Calculated properties

4H-SiC (space group P63mc), F on C's site next to P on Si's site, 4H polytype, charge +1, spin 1/2, on the hexagonal site of Si and the quasi-cubic site of C, about C1 symmetry, nucleus: F with 2 Si at 1.77 Å, part of the defect, 2.58 Å from the atom with the most spin by r²SCAN on HSE06 geometries -> Voronoi spin population of the atom 0.070 electrons
diamond cubic Si (space group Fd-3m), N on Si's site next to a vacancy of Si, charge 0, spin 1/2, about Cs symmetry, nucleus: Si with 4 Si at 2.35 to 2.37 Å, 3.82 Å from the atom with the most spin, mean of 2 alike by DD-PBE0 on HSE06 geometries -> Voronoi spin population of the atom 0.037 electrons
α-quartz SiO2 (space group P3221), Ge on Si's site next to a vacancy of O, charge -1, spin 1/2, about C1 symmetry, nucleus: Si with 4 O at 1.57 to 1.63 Å, 3.27 Å from the atom with the most spin by r²SCAN on HSE06 geometries (remark: a lower, rearranged state exists) -> Voronoi spin population of the atom 0.011 electrons
β-Si3N4 (space group P63/m), As on Si's site, charge -2, spin 1/2, about C1 symmetry, nucleus: Si with 4 N at 1.64 to 1.78 Å, 3.54 Å from the atom with the most spin by r²SCAN on HSE06 geometries (remark: this charge is never the stable one) -> Voronoi spin population of the atom 0.015 electrons
ZnO, Zn-site Mn (Mn_{Zn}), charge +2, spin 3/2, about Cs symmetry, nucleus: Mn with 4 O at 1.77 to 1.82 Å, part of the defect and with the most spin by r²SCAN on HSE06 geometries -> Voronoi spin population of the atom 2.755 electrons
ordered Hf0.5Zr0.5O2 (space group Pc, monoclinic), Hf-site Cu (Cu_{Hf}), polar orthorhombic phase, Hf and Zr in alternate (001) planes, charge -2, spin 1/2, about C1 symmetry, nucleus: Cu with 5 O at 1.99 to 2.21 Å, part of the defect and with the most spin by DD-PBE0 on HSE06 geometries -> Voronoi spin population of the atom 0.753 electrons
monoclinic HfO2 (space group P21/c), Cu on Hf's site, charge +1, spin 1, about C1 symmetry, nucleus: Hf with 7 O at 2.06 to 2.17 Å, 4.44 Å from the atom with the most spin by DFT-HSE06 (remark: a lower, rearranged state exists; the ground state is unsure) -> Voronoi spin population of the atom -0.017 electrons, N_s↑ − N_s↓ in the atom's PAW sphere -0.001 electrons, p-orbital spin population in the atom's PAW sphere -0.001 electrons, d-projected spin magnetization within the atom's PAW sphere -0.017 electrons
wurtzite GaN (space group P63mc), interstitial Co, charge +1, spin 1, about C3v symmetry, nucleus: Co with 6 N at 2.13 to 2.41 Å and 6 Ga at 2.26 to 2.56 Å, part of the defect and with the most spin by DD-PBE0 on HSE06 geometries -> Voronoi spin population of the atom 1.800 electrons
monoclinic Ga2O3, Ga-site Co (Co_{Ga}), charge +1, spin 1/2, on the Ga site with 6 O at a mean 2.00 Å, about Cs symmetry, nucleus: Co with 6 O at 1.84 to 1.95 Å, part of the defect and with the most spin by DFT-HSE06 -> Voronoi spin population of the atom 1.072 electrons, N_s↑ − N_s↓ in the atom's PAW sphere 0.007 electrons, p-orbital spin population in the atom's PAW sphere 0.015 electrons, d-projected spin magnetization within the atom's PAW sphere 1.045 electrons
C-type Y2O3, O-site N (N_{O}), charge +3, spin 1, about C1 symmetry, nucleus: Y with 5 O at 2.15 to 2.30 Å and 1 N at 2.72 Å, 2.72 Å from the atom with the most spin by r²SCAN on HSE06 geometries (remark: this charge is never the stable one) -> Voronoi spin population of the atom 0.009 electrons
Si2N2O (space group Cmc21, orthorhombic), pair made of O-site F and a H interstitial defect (F_{O}–H_{i}), charge -1, spin 1/2, about Cs symmetry, nucleus: Si with 1 O at 1.64 Å and 3 N at 1.72 to 1.73 Å, 3.07 Å from the atom with the most spin, mean of 2 alike by PBEsol on HSE06 geometries (remark: this charge is never the stable one) -> Voronoi spin population of the atom 0.010 electrons
InGaZnO4 (space group P2/m, monoclinic), pair made of O-site F and a F interstitial defect (F_{O}–F_{i}), Ga and Zn ordered in rows, charge +2, spin 1, on the O site with 2 Ga and 2 Zn at a mean 1.99 Å, about C1 symmetry, nucleus: F with 1 Ga at 1.84 Å, part of the defect, 5.86 Å from the atom with the most spin by r²SCAN on HSE06 geometries (remark: the defect's images may have set the spin's place) -> Voronoi spin population of the atom 0.001 electrons